First-principles data

At the r²SCAN+rVV10 level, Rb2Ni9In2Sn5 in P-3m1, #164 shows a volume per atom of 19 Å³ per atom.
At the HSE06 level, BaCu2GeSe2S2 in P3121 shows a calculated energy gap of 2.0 eV.
According to HSE06, Ho4GaSbS9 in Aea2, #41 (remark: 4f levels left out) has a calculated energy gap of 3.2 eV.
According to r²SCAN+rVV10, Ga15PbSnSb15(11-20) surface in R3m, #160 has a γ_surf of 0.7 J/m^2.
At the G0W0 from r²SCAN level, AlSbO4 in P-421m, #113 shows a calculated Eg,dir − Eg (G0W0, no excitonic effects) of 0.00 eV.
As measured, Y2O3 (Ia-3) has a density of 5.03 g/cm³ (cubic, X-ray density) and a cohesive energy of 7.257 eV per atom (heats of formation). At the r²SCAN level, cubic Y2O3 in Ia-3, #206 shows a density of 5.02 g cm⁻³, an E_hull (compound itself excluded from the hull) of -550 meV per atom and an E_coh of 7.22 eV/atom.
According to r²SCAN, a V_Co^0 center in Mn2Co2NiRhSn2 in P-4m2, #115 (Co-rich) has a formation enthalpy of 0.4 eV.
According to r²SCAN+U, CaNiMnO4 in Pmc21, #26 has a volume per atom of 10 Å³ per atom.